Within GGA-PBEsol, BeAg₂GeS₄ (I4̄2m) is found to have a shear modulus (Hill average) of 26.67 GPa, a Young's modulus (Hill average) of 71.45 GPa, an elastic constant C11 of 87.17 GPa, an elastic constant C12 of 61.99 GPa and an elastic constant C13 of 64.19 GPa.

Co5Cu (P-6m2) was studied in PET-OMat-S (machine-learned potential), where its shear modulus (Hill average) equals 81.51 GPa, its Young's modulus (Hill average) equals 210.4 GPa, its elastic constant C11 equals 294.1 GPa, its elastic constant C12 equals 127.9 GPa, its elastic constant C13 equals 86.29 GPa and its elastic constant C33 equals 318.8 GPa.

Pb₄ZnS₂Se₃ (R3̄m) was studied in GGA-PBEsol (remark: doubtful: the cell is unstable against strain in DFT), where its shear modulus (Hill average) equals 15.63 GPa, its Young's modulus (Hill average) equals 43.16 GPa, its elastic constant C11 equals 73.40 GPa, its elastic constant C12 equals 58.51 GPa, its elastic constant C13 equals 48.22 GPa and its elastic constant C33 equals 87.84 GPa.

FeCuNi3 (Imm2) was studied in PET-OMat-S (machine-learned potential), where its shear modulus (Hill average) equals 78.24 GPa, its Young's modulus (Hill average) equals 204.2 GPa, its Poisson's ratio (Hill average) equals 0.305, its longitudinal speed of sound in a polycrystal equals 5.620 km/s, its transverse speed of sound in a polycrystal equals 2.978 km/s and its elastic Debye temperature equals 443.9 K.

Within PET-MAD-S 1.6 (machine-learned potential), the iridium copper sulfide IrCuS₄ (P2/m) is found to have a shear modulus (Hill average) of 43.66 GPa, a Young's modulus (Hill average) of 106.6 GPa, a Poisson's ratio (Hill average) of 0.221, a longitudinal speed of sound in a polycrystal of 4.512 km/s, a transverse speed of sound in a polycrystal of 2.700 km/s and an elastic Debye temperature of 341.0 K.

Within r²SCAN, MgCoNi2B (P4/mmm) is found to have a shear modulus (Hill average) of 88.65 GPa, a Young's modulus (Hill average) of 227.2 GPa, an elastic constant C11 of 372.4 GPa, an elastic constant C12 of 66.36 GPa, an elastic constant C13 of 73.29 GPa and an elastic constant C33 of 389.8 GPa.

Ti3Re4Si (Pmmm) was studied in PET-OMat-S (machine-learned potential), where its shear modulus (Hill average) equals 78.78 GPa, its Young's modulus (Hill average) equals 212.7 GPa, its Poisson's ratio (Hill average) equals 0.350, its longitudinal speed of sound in a polycrystal equals 5.136 km/s, its transverse speed of sound in a polycrystal equals 2.469 km/s and its elastic Debye temperature equals 337.2 K.

Within MACE-MPA-0 (machine-learned potential), intermetallic RuSn₂ (P4/mmm) is found to have a shear modulus (Hill average) of 25.59 GPa, a Young's modulus (Hill average) of 70.29 GPa, an elastic constant C11 of 133.8 GPa, an elastic constant C12 of 83.88 GPa, an elastic constant C13 of 53.29 GPa and an elastic constant C33 of 186.5 GPa.

Within MACE-MPA-0 (machine-learned potential), the titanium niobium nickel silicide TiNbNiSi₃ (Amm2) is found to have a shear modulus (Hill average) of 69.33 GPa, a Young's modulus (Hill average) of 181.9 GPa, a Poisson's ratio (Hill average) of 0.312, a longitudinal speed of sound in a polycrystal of 6.777 km/s, a transverse speed of sound in a polycrystal of 3.543 km/s and an elastic Debye temperature of 487.1 K.

Cd5HgSe3Te3 (P3m1) was studied in SevenNet-l3i5 (machine-learned potential), where its shear modulus (Hill average) equals 11.77 GPa, its Young's modulus (Hill average) equals 31.93 GPa, its elastic constant C11 equals 53.06 GPa, its elastic constant C12 equals 32.52 GPa, its elastic constant C13 equals 24.95 GPa and its elastic constant C33 equals 62.02 GPa.

intermetallic HfFe₄Co (F4̄3m) was studied in PET-OMat-S (machine-learned potential), where its shear modulus (Hill average) equals 66.57 GPa, its Young's modulus (Hill average) equals 174.9 GPa, its elastic constant C11 equals 227.8 GPa, its elastic constant C12 equals 120.8 GPa, its elastic constant C44 equals 77.03 GPa and its Poisson's ratio (Hill average) equals 0.314.

InAl₃P₃As (P3m1) (on the lattice of GaAl3P3As) was studied in GGA-PBEsol, where its shear modulus (Hill average) equals 37.40 GPa, its Young's modulus (Hill average) equals 99.56 GPa, its elastic constant C11 equals 153.2 GPa, its elastic constant C12 equals 77.02 GPa and its elastic constant C13 equals 61.12 GPa.

the cesium sodium niobium oxide Cs₃NaNb₄O₁₂ (Im3̄m) was studied in GGA-PBEsol, where its shear modulus (Hill average) equals 113.5 GPa, its Young's modulus (Hill average) equals 282.2 GPa, its elastic constant C11 equals 362.6 GPa, its elastic constant C12 equals 93.52 GPa and its elastic constant C44 equals 101.3 GPa.

Within PET-OMat-S (machine-learned potential), the calcium cobalt nickel silicide CaCoNiSi₂ (I4̄m2) is found to have a shear modulus (Hill average) of 58.86 GPa, a Young's modulus (Hill average) of 148.6 GPa, an elastic constant C11 of 174.1 GPa, an elastic constant C12 of 45.16 GPa, an elastic constant C13 of 82.58 GPa and an elastic constant C33 of 177.4 GPa.

Rb₂AsSiH (P2₁/m) was studied in PET-MAD-S 1.6 (machine-learned potential), where its shear modulus (Hill average) equals 13.35 GPa, its Young's modulus (Hill average) equals 33.56 GPa, its Poisson's ratio (Hill average) equals 0.257, its longitudinal speed of sound in a polycrystal equals 3.524 km/s, its transverse speed of sound in a polycrystal equals 2.015 km/s and its elastic Debye temperature equals 220.1 K.

the cesium zinc bismuth bromide CsZnBiBr₆ (P3̄1c) was studied in PET-MAD-S 1.6 (machine-learned potential), where its shear modulus (Hill average) equals 5.57 GPa, its Young's modulus (Hill average) equals 15.12 GPa, its elastic constant C11 equals 28.81 GPa, its elastic constant C12 equals 15.74 GPa, its elastic constant C13 equals 12.91 GPa and its elastic constant C33 equals 21.02 GPa.

Within vdW-DF2, zirconium diselenide (R3̄m) (on the lattice of SnSe2) is found to have a shear modulus (Hill average) of 12.64 GPa, a Young's modulus (Hill average) of 31.76 GPa, an elastic constant C11 of 78.41 GPa, an elastic constant C12 of 13.29 GPa and an elastic constant C13 of 5.98 GPa.

Within PET-OMat-S (machine-learned potential), GaInAl2N4 (C2/m) (on the lattice of ScInAl2N4) is found to have a shear modulus (Hill average) of 92.64 GPa, a Young's modulus (Hill average) of 233.9 GPa, a Poisson's ratio (Hill average) of 0.262, a longitudinal speed of sound in a polycrystal of 6.964 km/s, a transverse speed of sound in a polycrystal of 3.953 km/s and an elastic Debye temperature of 601.2 K.

CuCo2Sn2 (Pmma) was studied in PET-OMat-S (machine-learned potential), where its shear modulus (Hill average) equals 57.41 GPa, its Young's modulus (Hill average) equals 150.0 GPa, its Poisson's ratio (Hill average) equals 0.306, its longitudinal speed of sound in a polycrystal equals 4.800 km/s, its transverse speed of sound in a polycrystal equals 2.536 km/s and its elastic Debye temperature equals 337.9 K.

Within GGA-PBEsol, the strontium scandium hafnium oxide SrSc₂HfO₆ (R3̄) is found to have a shear modulus (Hill average) of 69.57 GPa, a Young's modulus (Hill average) of 179.2 GPa, an elastic constant C11 of 262.0 GPa, an elastic constant C12 of 110.6 GPa and an elastic constant C13 of 74.37 GPa.

AuIn₃P₂Te₂ (P4̄m2) was studied in N12, where its shear modulus (Hill average) equals 22.65 GPa, its Young's modulus (Hill average) equals 59.98 GPa, its elastic constant C11 equals 89.83 GPa, its elastic constant C12 equals 32.73 GPa, its elastic constant C13 equals 47.06 GPa and its elastic constant C33 equals 78.22 GPa.

intermetallic Fe₇Pd (I4/mmm) was studied in SevenNet-0 (machine-learned potential), where its shear modulus (Hill average) equals 35.10 GPa, its Young's modulus (Hill average) equals 98.22 GPa, its elastic constant C11 equals 227.0 GPa, its elastic constant C12 equals 116.7 GPa, its elastic constant C13 equals 150.2 GPa and its elastic constant C33 equals 177.1 GPa.

orthorhombic CaVO₃ (Pnma) was studied in PET-OMAD-S (machine-learned potential), where its shear modulus (Hill average) equals 99.24 GPa, its Young's modulus (Hill average) equals 254.4 GPa, its Poisson's ratio (Hill average) equals 0.282, its longitudinal speed of sound in a polycrystal equals 8.594 km/s, its transverse speed of sound in a polycrystal equals 4.736 km/s and its elastic Debye temperature equals 719.1 K. When it is measured, the Debye temperature is 368 K.

Within SevenNet-0 (machine-learned potential), Zr₃PO (R3̄) is found to have a shear modulus (Hill average) of 46.05 GPa, a Young's modulus (Hill average) of 127.8 GPa, an elastic constant C11 of 249.9 GPa, an elastic constant C12 of 134.9 GPa, an elastic constant C13 of 168.0 GPa and an elastic constant C33 of 282.0 GPa.

intermetallic Nb₃WFe₂ (P4/mmm) was studied in MACE-MPA-0 (machine-learned potential), where its shear modulus (Hill average) equals 66.69 GPa, its Young's modulus (Hill average) equals 181.0 GPa, its elastic constant C11 equals 352.3 GPa, its elastic constant C12 equals 156.0 GPa, its elastic constant C13 equals 144.3 GPa and its elastic constant C33 equals 306.4 GPa.

Within PET-MAD-S 1.6 (machine-learned potential), the rubidium magnesium silver telluride RbMgAgTe₂ (I4̄m2) is found to have a shear modulus (Hill average) of 10.69 GPa, a Young's modulus (Hill average) of 27.61 GPa, an elastic constant C11 of 48.70 GPa, an elastic constant C12 of 7.53 GPa, an elastic constant C13 of 12.33 GPa and an elastic constant C33 of 36.88 GPa.

Within PET-OMAD-S (machine-learned potential), the sodium lithium tantalum sulfide NaLiTa₂S₄ (P3̄m1) is found to have a shear modulus (Hill average) of 51.83 GPa, a Young's modulus (Hill average) of 128.2 GPa, an elastic constant C11 of 178.2 GPa, an elastic constant C12 of 63.43 GPa, an elastic constant C13 of 35.02 GPa and an elastic constant C33 of 126.6 GPa.

Within PET-MAD-S 1.6 (machine-learned potential), NbRu4Al3 (Cmmm) is found to have a shear modulus (Hill average) of 109.3 GPa, a Young's modulus (Hill average) of 277.6 GPa, a Poisson's ratio (Hill average) of 0.270, a longitudinal speed of sound in a polycrystal of 6.349 km/s, a transverse speed of sound in a polycrystal of 3.565 km/s and an elastic Debye temperature of 490.6 K.

intermetallic Zr₈Fe₃Pt (C222) was studied in MACE-MPA-0 (machine-learned potential), where its shear modulus (Hill average) equals 23.05 GPa, its Young's modulus (Hill average) equals 64.89 GPa, its Poisson's ratio (Hill average) equals 0.408, its longitudinal speed of sound in a polycrystal equals 4.339 km/s, its transverse speed of sound in a polycrystal equals 1.714 km/s and its elastic Debye temperature equals 215.7 K.

anatase TiO2 (I41/amd) was studied in GFN1-xTB (tight binding), where its shear modulus (Hill average) equals 41.18 GPa, its Young's modulus (Hill average) equals 111.4 GPa, its energy relative to the Pbcn structure equals 108.7 meV/atom, its Poisson's ratio (Hill average) equals 0.353 and its longitudinal speed of sound in a polycrystal equals 6.454 km/s. Measurements on TiO2 (phase not stated) find a Young's modulus of 283 GPa (298 K, isotropic average from single-crystal elastic constants). Measurements on TiO2 (rutile, P42/mnm) find a shear modulus of 108.1 GPa, a Poisson's ratio of 0.278 (single crystal, 298 K, Hill average from single-crystal constants, ultrasonic pulse) and a longitudinal speed of sound of 9.27 km/s (polycrystal).

the iron ruthenium silicide Fe₃Ru₄Si (I4/mmm) was studied in PET-OMat-S (machine-learned potential), where its shear modulus (Hill average) equals 106.0 GPa, its Young's modulus (Hill average) equals 269.7 GPa, its highest zone-centre vibration of the computed cell equals 322.6 cm⁻¹, its Poisson's ratio (Hill average) equals 0.272, its longitudinal speed of sound in a polycrystal equals 5.933 km/s and its transverse speed of sound in a polycrystal equals 3.318 km/s.

Within MACE-MPA-0 (machine-learned potential), the cobalt lanthanum carbide CoLa₂C₂ (I4/mmm) is found to have a shear modulus (Hill average) of 30.65 GPa, a Young's modulus (Hill average) of 82.47 GPa, an elastic constant C11 of 130.5 GPa, an elastic constant C12 of 66.00 GPa, an elastic constant C13 of 59.28 GPa and an elastic constant C33 of 174.7 GPa.